crystal, space group, case, method, calculated E_gap [eV]
CrSCl, P3m1, P = 2 GPa, HSE06, 2.76